According to transition-state theory on rev-vdW-DF2//r²SCAN+rVV10, the etch step (*Si)3Si• + CH2F2(g) → (*Si)3SiF + CH2F(g) (the dangling bond taking F from CH2F2) on H/Si(111) at a coverage of one H on every top-layer Si atom (1.15 nm² cell) (remark: r2SCAN+rVV10 missed its lab check on barriers; semilocal DFT tends to lower or remove radicals' barriers) has a log10(r/s⁻¹) for barrier crossing per vacant site from the gas at 1 Torr and 25 °C of -7.4, a log10(r/s⁻¹) for barrier crossing per vacant site from the gas at 1 Torr and 250 °C of -2.8, a log10(r/s⁻¹) for barrier crossing per vacant site from the gas at 1 Torr and 600 °C of 0.0, a log10 k (k in s⁻¹, reaction from the adsorbed state, 25 °C) of 0.2 and a log10 k (k in s⁻¹, reaction from the adsorbed state, 250 °C) of 5.5. According to DFT-r2SCAN, a Zn atom (bonded to 5 O; 2.51 Å from the defect) at interstitial H (charge +1; as a hydroxyl; nearest metals Zn at 2.2 Å, Zn at 2.4 Å, Zn at 2.5 Å, In at 2.6 Å and In at 2.7 Å) in amorphous In-Zn oxide (In:Zn = 1:1) (remark: such values missed their lab check; a learned potential made the glass; includes a lasting rearrangement of the glass) has a ⁶⁷Zn quadrupolar coupling constant C_Q of 11.5 MHz and an EFG asymmetry parameter η of 0.35. At the r²SCAN+rVV10 level, antipolar Pbca-ZrO$_{2}$ with 6.25% of the host cations replaced by silicon (clamped to the polar phase's (111) plane at -1% biaxial strain, in its own lowest orientation, one quasi-random Zr30Si2O64 cell) (remark: not checked against measurements) shows a total energy relative to the ferroelectric orthorhombic (Pca2_1) film of 15.7 meV per formula unit. According to rev-vdW-DF2//r²SCAN+rVV10, P(OMe)3 adsorbed on α-cristobalite SiO2(101) with 4.9 single silanols per nm² (coverage 0.61 per nm², intact) (remark: the same calculation in r2SCAN+rVV10 missed its lab check) has an adsorbate binding energy E$_{b}$ (more negative = stronger binding) of -0.76 eV. According to ωB97X-D3(BJ), Pt(CH$_{3}$)$_{2}$(CO)$_{2}$ + Si$_{2}$H$_{6}$ → PtH(CH$_{3}$)(CO)$_{2}$ + CH$_{3}$SiH$_{2}$SiH$_{3}$ (gas-phase ligand exchange) has a S(products) − S(reactants) at 298 K and 1 bar of 19.2 J/(mol K) and a reaction zero-point energy change ΔE$_{ZPE}$ of 1.2 kJ/mol. According to scalar-relativistic LDA, a single gas-phase pair of neutral Ru and Te atoms (lowest electronic state found, head-on collision, by centre-of-mass energy) (remark: not checked against measurements) has a classical turning point at 1 eV of 1.843 Å, a classical turning point at 3 eV of 1.782 Å, a classical turning point at 10 eV of 1.651 Å, a classical turning point at 30 eV of 1.467 Å, a classical turning point at 100 eV of 1.214 Å and a classical turning point at 300 eV of 0.963 Å. According to transition-state theory on HSE06-D3(BJ)//r²SCAN+rVV10, the reaction [C4H9S]* + MoO2Cl2 → Cl* + [C4H9S]MoO2Cl at a full inhibitor layer of butanethiol (bound by BuSH + OH* → C4H9S* + H2O; 3.3 per nm²) on amorphous HfO2 with 6.7 OH per nm² (1.19 nm² cell, gas at 10 Pa) (remark: not checked against measurements; from a constrained structure, not a true saddle; in the adsorbed product the ligand only bridges to the surface; one patch of a glass that a learned potential made; the constraint may raise the top; the products lie above the transition state; the separated products may be too high; with estimated vibrations) has a log10 of the site-normalized net reaction rate in s⁻¹ at 250 °C, with competing channels neglected of 4.2, a log10 of the site-normalized net reaction rate in s⁻¹ at 400 °C, with competing channels neglected of 3.9 and a log10 of the site-normalized net reaction rate in s⁻¹ at 550 °C, with competing channels neglected of 3.4. According to DFT-PBEsol, the Σ3 (110)/(114)[1$\bar{1}$0] asymmetric tilt grain boundary in CsCl-type IrAl (remark: not checked against measurements) has an E$_{GB}$ of 1.276 J m⁻². According to DFT-r2SCAN, monoclinic (P21/c) Hf$_{0.5}$Zr$_{0.5}$O$_{2}$ with Al on 6.25% and Si on 3.12% of cation sites and compensating vacancies on 1.56% of O sites (stress-free, one quasi-random Zr15Hf14Al2SiO63 cell) (remark: not checked against measurements) has an orientationally averaged ε$_{∞}$ of 4.53. At the CCSD(T)//ωB97X-D3(BJ) level, the gas-phase EI fragmentation pathway InH(NH$_{3}$) + e⁻ → [InH]⁺ + NH$_{3}$ + 2e⁻ (remark: not checked against measurements) shows a reaction threshold energy from thermochemistry at 0 K of 8.38 eV. At the DFT-PBEsol level, the band of the antisymmetric N-H stretch of NH2 bonded to Si (2 modes per cell) at the reacting site after the step N-H* + Hf(NMe2)4 → N-Hf(NMe2)3* + HNMe2 on β-Si3N4(0001) with 6.0 NH2 and 6.0 NH per nm² (1.5 nm² cell) (remark: such values missed their lab check in r2SCAN+rVV10; the product may have lower forms) shows an intensity-weighted band centre (harmonic) of 3497 cm-1. According to r²SCAN+rVV10, the reaction [C2H3O2]* + WF6 → F* + [C2H3O2]WF5* at a full inhibitor layer of acetic acid (bound by AcOH + OH* → C2H3O2* + H2O; 5.4 per nm²), less one molecule per cell, on OH-terminated amorphous Al$_{2}$O$_{3}$ (7.2 OH nm⁻²) (1.11 nm² cell) (remark: one patch of a glass that a learned potential made; the reference layer relaxed to a lower form; the slab has a lower form) has a reacting W-O distance at the transition state of 1.91 Å, a reacting F-Al distance at the transition state of 1.74 Å, a reacting W-F distance at the transition state of 2.51 Å and a reacting O-Al distance at the transition state of 3.94 Å. According to DFT-PBEsol, rock salt GaN with Mg on 25% of the cation sites and Si on 25% of the cation sites (stress-free, one quasi-random Ga24Mg12Si12N48 cell) (remark: not checked against measurements) has a lattice parameter a of 4.177 Å. At the rev-vdW-DF2 level, the splitting of adsorbed SiH$_{2}$I into adsorbed SiH$_{2}$ and one iodine adatom on the silicon-terminated (10$\bar{1}$1) plane of hexagonal MoSi$_{2}$ (remark: this method missed its lab check; the surface itself rearranges) shows an E$_{a}$ from the adsorbed reactant of 0.08 eV. At the PBE0-D3(BJ)//ωB97X-D3(BJ) level, the gas-phase ion-pair formation e⁻ + Ir(hfac) → Ir⁺ + hfac⁻ + e⁻ (hfac: hexafluoroacetylacetonato) (remark: not checked against measurements; includes a large, rough spin-orbit shift; a ground state's spin is unsure) shows a reaction threshold energy from thermochemistry at 0 K of 8.32 eV. At the HSE06 + transition-state theory with r²SCAN prefactors level, interstitial hydrogen in amorphous indium gallium zinc oxide (In:Ga:Zn = 1:3:6) (154-atom sample no. 3) (remark: a learned potential made the glass; the activation energy is too high, to judge by measurements) shows a log10 of the effective defect diffusivity in cm²/s at 400 °C, Fermi level at the conduction band minimum, including trapping at charge -1 of -10.5.